Calculated properties

| crystal | symmetry | case | theory | remark | result |
|---|---|---|---|---|---|
| RuCoNiSi6 | P3m1 | +1% biaxial strain parallel to (0001) | GGA-PBEsol | - | density of states within about 0.2 eV of the Fermi energy 0.362 states/eV per atom; elastic strain energy 2.181 meV per atom; ⟨σ∥⟩ (tension positive) 2.670 GPa |
| Ni4SiGe3 | Pm | +3.6% shear strain between [001] and [010] | AM05+SOC | - | density of states within about 0.2 eV of the Fermi energy 0.299 states/eV per atom |
| VSn2S6 | P-3m1 | pressure: 3 GPa | DFT-LDA | doubtful: the average over energy may be far from the value at the Fermi level itself, and can even change the other way | density of states within about 0.2 eV of the Fermi energy 0.301 states/eV per atom |
| Ti4TaC5 | I4/mmm | - | GGA-PBEsol | - | density of states within about 0.2 eV of the Fermi energy 0.218 states/eV per atom |
| Pb2InAsO6 | P4/mmm | - | DFT-LDA | - | density of states within about 0.2 eV of the Fermi energy 0.041 states/eV per atom |
| Zr6NiTe2 | P-62m | +3.6% biaxial strain in (0001), no Poisson relaxation | GGA-PBEsol | - | density of states within about 0.2 eV of the Fermi energy 0.694 states/eV per atom; elastic strain energy 45.79 meV per atom; ⟨σ∥⟩ (tension positive) 9.024 GPa |
| Ag3Au3Sn2 | P-6m2 | on the lattice of Ag3Cu3Sn2 | r2SCAN meta-GGA | - | density of states within about 0.2 eV of the Fermi energy 0.221 states/eV per atom |
| VTaC2 | R-3m | - | GGA-PBEsol | - | density of states within about 0.2 eV of the Fermi energy 0.404 states/eV per atom; mean carrier speed at the Fermi energy 4.956 10⁵ m/s |
| MgCoAsCl | P3m1 | - | GGA-PBEsol | - | density of states within about 0.2 eV of the Fermi energy 0.767 states/eV per atom; mean carrier speed at the Fermi energy 2.688 10⁵ m/s; spin polarization P close to the Fermi level -64.15 %; max. atomic spin moment ms 1.727 μB |
| TaFe2 | Fd-3m | - | DFT-LDA | - | density of states within about 0.2 eV of the Fermi energy 1.355 states/eV per atom; spin polarization P close to the Fermi level 0.62 %; max. atomic spin moment ms 0.691 μB |
| MoPAs | Cm | uniaxial strain ∥ [100]: +0.8% | GGA-PBEsol | - | density of states within about 0.2 eV of the Fermi energy 0.288 states/eV per atom; elastic strain energy 1.027 meV per atom; σ_uniaxial (tensile > 0) 2.645 GPa |
| TiRuNiAl | P4mm | - | GGA-PBE | - | density of states within about 0.2 eV of the Fermi energy 0.379 states/eV per atom; mean carrier speed at the Fermi energy 3.861 10⁵ m/s |